Relaxed structures from a DFT study of the aqueous equilibrium [Ca(NH2OH)(H2O)7]²⁺ ⇌ [Ca(NH2OH)(OH)(H2O)6]⁺ + H⁺; ligand, in any protonation state: hydroxylamine

They can include metastable forms and fragments. Learned potentials proposed many of the starting structures.

A dissolved species (1 Ca, 16 H, 1 N and 8 O atoms, charge +1, singlet), relaxed in B3LYP-D4 in a continuum of water:
26
pbc="F F F"
Ca 0.046 0.083 0.186
N -0.557 -0.991 -2.116
O -0.76 -2.38 -1.78
H -1.414 -0.667 -2.578
H 0.157 -0.963 -2.852
O -1.645 1.588 -0.764
O 1.099 -2.174 -0.04
O 1.952 0.693 -1.24
O -1.731 -1.635 0.455
O -1.22 0.596 2.26
O 0.655 2.424 0.836
O 1.82 -0.091 1.904
H -2.06 2.264 -0.207
H -2.362 1.244 -1.318
H 1.987 -2.224 -0.422
H 0.449 -2.45 -0.783
H 2.329 1.586 -1.236
H 2.063 0.372 -2.148
H -1.504 -2.08 -0.442
H -2.657 -1.361 0.398
H -1.639 -0.124 2.755
H -0.872 1.2 2.934
H 0.426 3.149 0.234
H 1.57 2.603 1.102
H 1.725 0.326 2.774
H 2.142 -0.987 2.087

A dissolved species (1 Ca, 14 H, 1 N and 7 O atoms, charge +1, singlet), relaxed in B3LYP-D4 in a continuum of water:
23
pbc="F F F"
Ca 0.069 0.432 0.111
N -0.156 -2.651 -1.228
O -0.44 -2.062 0.046
H -1.032 -3.045 -1.589
H 0.457 -3.458 -1.066
O 1.968 1.912 -0.022
O 1.571 -1.105 1.309
O -2.286 -0.291 0.055
O -0.297 1.367 2.284
O 0.783 -0.353 -2.005
O -0.988 2.389 -0.772
H 2.305 2.402 0.745
H 2.75 1.708 -0.558
H 1.6 -1.229 2.269
H 0.894 -1.76 0.948
H -2.881 -0.275 0.82
H -1.818 -1.184 0.067
H -1.001 1.994 2.507
H -0.045 0.95 3.123
H 0.538 -0.019 -2.879
H 0.455 -1.329 -1.946
H -1.905 2.44 -1.081
H -0.542 3.168 -1.138

A dissolved species (1 Ca, 16 H, 1 N and 8 O atoms, charge +1, singlet), relaxed in B3LYP-D4 in a continuum of water:
26
pbc="F F F"
Ca 0.176 -0.017 -0.113
N -2.449 0.327 0.005
O -2.962 -0.942 -0.429
H -2.812 0.46 0.953
H -2.912 1.041 -0.567
O 2.199 1.347 0.603
O -0.849 -1.391 -1.69
O 1.886 -1.629 0.626
O -0.271 2.147 -1.197
O -0.247 1.14 2.045
O 1.765 0.075 -2.058
O -0.896 -1.847 1.364
H -2.167 -1.271 -1.026
H 2.117 2.309 0.511
H 3.054 1.135 0.198
H -0.607 -2.319 -1.804
H 2.754 -1.698 0.201
H 1.605 -2.543 0.788
H 0.469 2.707 -1.479
H -0.939 2.762 -0.857
H 0.493 1.307 2.649
H -0.987 0.883 2.616
H 2.723 0.193 -1.961
H 1.662 -0.644 -2.7
H -0.998 -1.666 2.311
H -1.806 -1.865 1.01

A dissolved species (1 Ca, 12 H, 1 N and 6 O atoms, charge +1, singlet), relaxed in B3LYP-D4 in a continuum of water:
20
pbc="F F F"
Ca -0.111 -0.157 0.26
N 1.319 1.417 -1.156
O 2.389 1.877 -0.324
H 0.847 2.256 -1.508
H 1.758 0.985 -1.975
O -1.54 -1.688 1.404
O 1.113 -2.069 -0.475
O -1.421 -0.399 -1.735
O 1.475 0.515 1.652
O -1.641 1.556 0.903
H -1.529 2.178 1.638
H -2.21 -0.948 -1.861
H -1.385 -2.638 1.527
H 1.936 0.444 2.496
H 1.952 -2.384 -0.105
H -1.254 0.02 -2.593
H 2.183 1.409 0.559
H 0.893 -2.686 -1.19
H -2.282 -1.467 1.987
H -2.492 1.779 0.497

A dissolved species (1 Ca, 16 H, 1 N and 8 O atoms, charge +1, singlet), relaxed in B3LYP-D4 in a continuum of water:
26
pbc="F F F"
Ca 0.187 -0.009 -0.104
N -2.439 0.328 0.02
O -2.947 -0.933 -0.44
H -2.803 0.441 0.971
H -2.903 1.053 -0.537
O 2.196 1.367 0.606
O -0.832 -1.361 -1.705
O 1.891 -1.635 0.617
O -0.282 2.125 -1.241
O -0.226 1.133 2.062
O 1.791 0.065 -2.043
O -0.882 -1.855 1.35
H -2.15 -1.249 -1.04
H 2.056 2.314 0.76
H 2.993 1.325 0.055
H -0.586 -2.288 -1.823
H 2.751 -1.717 0.178
H 1.601 -2.544 0.785
H 0.455 2.685 -1.528
H -0.957 2.741 -0.919
H 0.506 1.292 2.678
H -0.978 0.886 2.622
H 2.755 0.036 -1.949
H 1.578 -0.643 -2.672
H -0.984 -1.682 2.299
H -1.791 -1.875 0.997

A dissolved species (1 Ca, 16 H, 1 N and 8 O atoms, charge +1, singlet), relaxed in B3LYP-D4 in a continuum of water:
26
pbc="F F F"
Ca 0.167 -0.015 -0.116
N -2.458 0.323 -0.006
O -2.967 -0.948 -0.436
H -2.819 0.458 0.943
H -2.924 1.035 -0.578
O 2.188 1.356 0.606
O -0.851 -1.399 -1.687
O 1.878 -1.618 0.631
O -0.271 2.161 -1.174
O -0.264 1.137 2.041
O 1.754 0.089 -2.06
O -0.901 -1.841 1.369
H -2.169 -1.278 -1.029
H 2.202 2.274 0.292
H 3.069 1.013 0.392
H -0.604 -2.327 -1.797
H 2.729 -1.718 0.178
H 1.581 -2.521 0.821
H 0.46 2.719 -1.483
H -0.929 2.778 -0.82
H 0.498 1.361 2.596
H -0.952 0.842 2.657
H 2.702 0.268 -1.963
H 1.697 -0.636 -2.701
H -1.007 -1.649 2.313
H -1.81 -1.864 1.012

A dissolved species with 12 outer waters (1 Ca, 40 H, 1 N and 20 O atoms, charge +1, singlet), relaxed in B3LYP-D4 in a continuum of water:
62
pbc="F F F"
Ca -0.39 0.596 -0.166
N -2.954 0.924 0.505
O -3.641 -0.241 0.027
H -3.089 0.926 1.519
H -3.472 1.734 0.15
O 1.784 2.068 0.133
O -1.778 -0.628 -1.645
O 1.518 -0.937 0.441
O -1 2.743 -1.142
O -0.489 1.683 2.018
O 1.03 0.508 -2.298
O -1.255 -1.468 1.168
H -3.001 -0.542 -0.715
H 2.009 2.182 1.085
H 1.71 2.961 -0.234
H -1.497 -1.537 -1.82
H 2.345 -0.705 -0.036
H 1.29 -1.856 0.179
H -0.301 3.07 -1.752
H -1.826 2.741 -1.684
H 0.346 1.886 2.485
H -1.123 1.37 2.703
H 1.96 0.27 -2.131
H 0.731 -0.059 -3.055
H -1.064 -1.546 2.133
H -2.223 -1.427 1.079
O 4.065 -2.288 3.995
H 4.864 -2.186 3.453
H 3.861 -3.236 3.946
O 0.097 -1.006 -4.364
H -0.783 -0.567 -4.376
H -0.056 -1.856 -3.889
O 2.142 1.962 2.855
H 2.221 1.002 3.088
H 2.629 2.462 3.525
O 3.515 0.302 -0.985
H 3.115 1.104 -0.571
H 4.476 0.392 -0.908
O -2.356 0.308 -3.913
H -3.102 -0.197 -4.268
H -2.154 -0.103 -2.969
O -2.284 0.595 3.805
H -1.712 -0.192 3.965
H -2.373 1.027 4.668
O 1.964 -0.72 3.129
H 1.857 -0.862 2.155
H 2.721 -1.288 3.409
O -0.529 -1.513 3.808
H 0.425 -1.264 3.676
H -0.532 -2.334 4.322
O 0.191 -3.273 -0.238
H -0.476 -2.76 0.286
H 0.302 -4.117 0.223
O -0.225 -3.389 -2.963
H -0.106 -3.372 -1.983
H -1.083 -3.816 -3.105
O -3.245 2.588 -2.72
H -3.32 3.313 -3.359
H -2.97 1.796 -3.253
O 1.153 3.188 -2.845
H 0.92 3.381 -3.765
H 1.168 2.201 -2.781

A dissolved species with 12 outer waters (1 Ca, 36 H, 1 N and 18 O atoms, charge +1, singlet), relaxed in B3LYP-D4 in a continuum of water:
56
pbc="F F F"
Ca -0.178 -0.653 0.852
N 0.691 1.397 -0.411
O 1.679 2.036 0.409
H -0.034 2.101 -0.581
H 1.138 1.227 -1.316
O -1.264 -2.215 2.282
O 0.974 -2.585 -0.072
O -1.369 -0.712 -1.259
O 1.764 0.004 1.879
O -1.847 0.856 1.717
H -1.574 1.623 2.287
H -1.793 -1.59 -1.409
H -1.345 -3.121 1.913
H 1.96 0.083 2.821
H 1.939 -2.433 0.051
H -0.721 -0.607 -1.995
H 1.84 1.309 1.135
H 0.847 -2.822 -1.027
H -2.15 -1.945 2.616
H -2.322 1.244 0.937
O 0.656 -0.56 -3.148
H 0.623 -0.118 -4.009
H 1.573 -0.41 -2.79
O 0.389 -3.262 -2.659
H -0.564 -3.371 -2.456
H 0.461 -2.344 -3.006
O -1.021 2.929 3.25
H -0.557 3.5 2.59
H -1.75 3.471 3.588
O 0.307 4.215 1.224
H 0.944 3.492 0.988
H 0.842 5.011 1.368
O 3.796 2.339 -1.305
H 3.578 3.065 -1.909
H 3.077 2.343 -0.628
O -2.897 1.633 -0.665
H -2.403 0.887 -1.065
H -2.361 2.442 -0.837
O 3.137 -0.257 -2.114
H 3.389 0.679 -1.938
H 3.255 -0.703 -1.244
O -3.502 -0.849 3.114
H -4.329 -0.989 2.628
H -3.03 -0.136 2.619
O -2.198 -3.326 -1.522
H -1.903 -3.824 -0.723
H -3.056 -3.699 -1.776
O -1.492 4.016 -0.879
H -0.844 4.175 -0.153
H -1.015 4.232 -1.695
O -0.96 -4.435 0.686
H -0.777 -5.375 0.835
H -0.094 -4.01 0.49
O 3.392 -1.422 0.407
H 2.882 -0.851 1.071
H 4.22 -1.686 0.833
